First-principles data

Calculations on Mn2MgNa2P2F2 (space group I4/mmm) with r2SCANh yield an electronic band gap (r2SCANh hybrid meta-GGA) of 1.63 eV and an Eg,dir − Eg (r2SCANh) of 0.26 eV.
With r2SCAN+U, we obtain for Ba3Fe6O20As4 (space group P-1) a shear modulus of 21 GPa and a Young's modulus (Y) of 52 GPa.
Calculations on Al2B5 (space group C2/m) with DFT (r2SCAN) yield a mean atomic volume of 8.8 Å3/atom.
With r2SCAN+rVV10, we obtain for gold indium molybdenum sulfide (AuInMoS4) (space group P21/c) a net magnetic moment μ of 0.00 μB/atom.
With DFT (r2SCAN), we obtain for iron osmium oxide (FeOsO4) (space group Cmmm) a shear modulus of 95 GPa and a Young's modulus (Y) of 248 GPa.
Calculations on titanium arsenide (Ti5As2) (space group P21/m) with r2SCAN+rVV10 yield a maximum local magnetic moment of 0.42 μ_B, a net magnetization of 0.00 T and an abs((N_↑ − N_↓)/(N_↑ + N_↓)) at EF of 0.00 %.
Calculations on NiTeO4 (space group P21/c) with PBE0 yield a mean atomic volume of 10.9 Å3/atom.
With DFT (r2SCAN), we obtain for TaVGe2 (space group Pnnm) a theoretical band gap Eg of 0.00 eV.
With r2SCAN+U, we obtain for sodium cobalt tantalum oxide (NaCoTaO4) (space group P21/c) a ΔHf of -2.45 eV/atom.
With DFT (r2SCAN), we obtain for the (010) surface of BeCN2 (space group Pna21) a VBM depth below vacuum of 6.62 eV.
With hybrid DFT (HSE06), we obtain for cobalt scandium vanadium nitride (CoSc2VN4) (space group P-1) a mean atomic volume of 10.1 Å3/atom.
Calculations on ordered Sc0.75Ga0.25N (space group Pmn21) with DFT (r2SCAN) yield a ΔHf of -1.75 eV/atom.
With DFT (r2SCAN), we obtain for Ir5Ni5Ba4Rb6O30 (space group R-3m) a ΔHf of -1.45 eV/atom.
With r2SCAN+rVV10, we obtain for In2PdGeTe5 (space group P21) a mean atomic volume of 30.9 Å3/atom.
With DFT (r2SCAN), we obtain for aluminum chromium vanadium nitride (AlCr2V4N7) (space group R-3m) (non-spin-polarized) a ΔHf of -1.02 eV/atom.
With r2SCAN+rVV10, we obtain for Nb2SiO7 (space group P21) a theoretical band gap Eg of 3.41 eV.
With r2SCAN+rVV10, we obtain for yttrium scandium phosphide (Y2Sc3P3) (space group C2/m) a ΔHf of -1.25 eV/atom.
With r2SCAN+U+rVV10, we obtain for chromium tin oxide (CrSn2O6) (space group P21/c) a ΔHf of -1.97 eV/atom.
With r2SCAN+U, we obtain for copper zinc nickel oxide (Cu2ZnNiO5) (space group C2/m) a maximum local magnetic moment of 1.52 μ_B, a net magnetization of 0.26 T and an abs((N_↑ − N_↓)/(N_↑ + N_↓)) at EF of 100 %.
With hybrid DFT (HSE06), we obtain for magnesium scandium chloride (MgScCl4) (space group P3m1) a theoretical band gap Eg of 0.78 eV.
Calculations on silver tantalum sulfide (AgTaS3) (space group P31) with HSE06 with spin-orbit coupling yield an energy gap Eg from the HSE06 hybrid functional with spin–orbit interaction of 1.61 eV, a HSE06 spin-splitting energy ΔE at the VBM of 10 meV, a linear spin-splitting coefficient at the valence band maximum (HSE06) of 0.10 eV Å, a HSE06 Rashba fraction of the VBM spin texture of 10 %, a fraction of the valence-band-edge spin texture along a single axis (HSE06) of 63 % and an overall weight of one spin axis in the VB-edge spin texture with the HSE06 hybrid functional of 61 %.
Calculations on CrSO4F (space group C2/c) with the RPA on the spins' coupling (on r2SCAN+U's orbitals) yield an E_AFM − EFM (RPA) of -5 meV per magnetic atom.
Calculations on Ca3LaAs3 (space group R3c) with DFT (r2SCAN) yield a calculated density of 4.33 g cm⁻³, a formation energy with respect to competing phases of 5 meV atom⁻¹ and a cohesive energy per atom of 4.19 eV/atom.
Calculations on palladium silicide (PdSi6) (space group P21/m) with DFT (r2SCAN) yield a ΔHf of -0.09 eV/atom.